First-principles data

polar Pca2₁ Hf0.5Zr0.5O2 with cation-site fractions of 6.25% Y and 6.25% Ta, no applied stress, one quasirandom Hf14Zr14Y2Ta2O64 supercell, single-domain homogeneous reversal by way of the T phase (P4_2/nmc); DFT-LDA (remark: the same calculation in r2SCAN+rVV10 missed its lab check; real films switch at far lower fields); intrinsic coercive field from the path's steepest slope (forward) 12.6 MV/cm; intrinsic coercive field from the path's steepest slope (backward) 13.1 MV/cm
stack of pseudomorphic Si0.75Ge0.25 on Si(001), at interface 2; HISS (remark: not checked against measurements); conduction band offset (CBM of Si less that of Si0.75Ge0.25) -0.04 eV
reaction FeF(CO)2(g) → FeF(CO)(g) + CO(g); CCSD(T)//ωB97X-D3(BJ) (remark: not checked against measurements; a ground state's spin is unsure; spin-contaminated); bond dissociation energy at 0 K 0.71 eV
LaRhAs (I4_1md, tetragonal), r²SCAN geometry; LAK + Boltzmann transport with a constant mean free path (remark: the same calculation in r2SCAN missed its lab check; a component's sign depends on the scattering that is assumed); ordinary weak-field Hall coefficient at 295 K (negative if electron-like) (field along a) 4.56 ×10⁻¹⁰ m³/C; ordinary weak-field Hall coefficient at 295 K (negative if electron-like) (field along c) 0.332 ×10⁻¹⁰ m³/C; ordinary weak-field Hall coefficient at 295 K (negative if electron-like) (averaged over directions) 3.15 ×10⁻¹⁰ m³/C
AlN (wurtzite), Ca content 4.17% and Ti content 4.17% of cation sites, fully relaxed, single Al44Ca2Ti2N48 SQS; DFT (r2SCAN) (remark: the same calculation in r2SCAN+rVV10 missed its lab check); electromechanical coupling kt² 7.6 %
amorphous HfO2 with an unpassivated surface, reaction Hf(CF3COO)4* + 4 H* (on O) → Hf vacancy holding 4 H + Hf(CF3COO)4(g) at a top Hf atom (originally bonded to 5 O), A = 1.19 nm² per surface cell; HSE06-D3(BJ)//r2SCAN+rVV10 (remark: not checked against measurements; a state may be metastable; crowded by its periodic images; one patch of a glass that a learned potential made); desorption energy of the etch product 4.30 eV
the gas-phase ligand exchange HfCl4 + SiH2Cl2 → HfHCl3 + SiHCl3; transition-state theory with Eckart tunneling on ωB97M-V//ωB97X-D3(BJ) (remark: not checked against measurements; a lower saddle may exist); log10 of the rate constant in cm³ molecule⁻¹ s⁻¹ (100 °C, high-pressure limit) -30.1; log10 of the rate constant in cm³ molecule⁻¹ s⁻¹ (200 °C, high-pressure limit) -26.9; log10 of the rate constant in cm³ molecule⁻¹ s⁻¹ (300 °C, high-pressure limit) -24.8; log10 of the rate constant in cm³ molecule⁻¹ s⁻¹ (400 °C, high-pressure limit) -23.4
amorphous phase of In-Ga-Zn-O with 2:1:3 cation stoichiometry, H atom (of a hydroxyl; nearest O at 0.970 and 1.98 Å; its O has Zn at 1.89 Å (which has 4 O), Zn at 2.04 Å (5 O), In at 2.30 Å (6 O)) at interstitial H (charge +1; as a hydroxyl; nearest metals Zn at 2.3 Å, Zn at 2.4 Å, Ga at 2.5 Å, In at 2.9 Å and In at 2.9 Å); LAK on r2SCAN geometries (remark: such values missed their lab check, which had only other elements; a learned potential made the glass); quadrupole coupling C_Q of ²H 0.281 MHz; field-gradient asymmetry η 0.03